Computed values

At the HSE06 level, a Si vacancy near the interface of Si4O5N2 on Si(001) (7.7 Å into the Si from interface 1, at a site bonded to 4 Si, Fermi level at the VBM of Si, against Si) (remark: one site in one model; a nearby site is lower; a lower state of another sort isn't counted; not checked against measurements) shows a formation energy (charge +1) of 3.86 eV.
According to HISS, near-interface Zn_Si in an a-SiO2/a-InGaZnO4 stack (5.7 Å into the amorphous SiO2 from interface 2, at a site bonded to 4 O, Fermi level at the VBM of amorphous InGaZnO4, against hcp Zn and Si) (remark: one site in one model; includes a wider rearrangement of the stack; a hybrid's energy for a metal is a doubtful reference; not checked against measurements) has a formation energy (charge -2) of 14.42 eV.
At the RPBE//rev-vdW-DF2 level, Al(acac) adsorbed on Al-terminated NiAl(100) (acac: acetylacetonate) (remark: the same calculation in rev-vdW-DF2 missed its lab check) shows a formation energy (against Al(s), CH4(g), H2O(g) and H2(g)) of 4.33 eV.
At the RPBE//rev-vdW-DF2 level, CH on IrSi(011) (axes b < a < c), Si termination, precovered with 7.6 Si per nm² (supercell area of 1.57 nm²) (remark: the same calculation in rev-vdW-DF2 missed its lab check on clean surfaces) shows a formation energy (against CH4(g) and H2(g)) of 0.24 eV and a change in adsorption energy from the clean surface (positive if weaker) of -2.01 eV.
According to rev-vdW-DF2, N-precovered Ir(111) (3.9 N per nm²) with adsorbed CHC (supercell area of 1.03 nm²) (remark: this method missed its lab check on clean surfaces) has a formation energy (against CH4(g) and H2(g)) of 3.06 eV and a change in adsorption energy from the clean surface (positive if weaker) of 0.55 eV.
At the RPBE//rev-vdW-DF2 level, PH/CoSi2(110) with mixed Co/Si termination (remark: the same calculation in rev-vdW-DF2 missed its lab check) shows a formation energy (against PH3(g) and H2(g)) of -0.51 eV.
According to r2SCAN, interstitial-type H defect near the boundary of non-crystalline Al2O3 on non-crystalline SiO2 (site in a-Al2O3 at 3.0 Å from interface no. 1, bound to 1 O in the +1 state and to 2 Al in the -1 state, Fermi energy at the a-Al2O3 valence band edge, vs. H2 molecules) (remark: one site in one model; includes a wider rearrangement of the stack; the H stays a proton, with its electrons on the stack's own atoms; not checked against measurements) has a formation energy (charge 0) of 1.80 eV.
At the r²SCAN+rVV10//rev-vdW-DF2 level, RhCl/RhSi(011) (MnP-type, b < a < c setting, Si-terminated) with 7.6 Cl/nm² preadsorbed (supercell area of 1.58 nm²) (remark: the same calculation in rev-vdW-DF2 missed its lab check on clean surfaces; the surface itself rearranges; the layer rearranges into a higher form than its reference, and a lower one may exist) shows a formation energy (against Rh(s), HCl(g) and H2(g)) of 0.20 eV.
At the rev-vdW-DF2 level, Al(CH3)2Cl2 adsorbate on D0₂₃-type ZrAl3(110), Al termination (remark: this method missed its lab check) shows a formation energy (against Al(s), CH4(g), HCl(g) and H2(g)) of -2.75 eV.
At the optB88-vdW//rev-vdW-DF2 level, SiHCl2 adsorbed on Ni/Si-terminated NiSi(111) precovered with 1.9 dmap per nm² (1.54 nm² cell, dmap: 1-dimethylamino-2-propoxide) (remark: the same calculation in rev-vdW-DF2 missed its lab check on clean surfaces; the layer has a lower arrangement that the search missed) shows a formation energy (against HCl(g), SiH4(g) and H2(g)) of -3.03 eV.
According to optB88-vdW//rev-vdW-DF2, Ru/Si-terminated CsCl-type RuSi(110) precovered with 14.4 Si per nm², with CN adsorbed (supercell area of 0.97 nm²) (remark: the same calculation in rev-vdW-DF2 missed its lab check on clean surfaces; the surface itself rearranges; an adsorbed state may be short-lived) has a formation energy (against CH4(g), NH3(g) and H2(g)) of 2.39 eV and a change in adsorption energy from the clean surface (positive if weaker) of -0.15 eV.
At the HISS level, O_i near the SiO2/Si0.75Ge0.25(001) interface, Si0.75Ge0.25 strained to Si (2.5 Å into the Si0.75Ge0.25 from interface 1, bonded to 2 Si at charge 0, Fermi level at the VBM of Si0.75Ge0.25, against O2 molecules) (remark: one site in one model; not converged with the cell's size; not checked against measurements) shows a formation energy (charge 0) of -3.45 eV.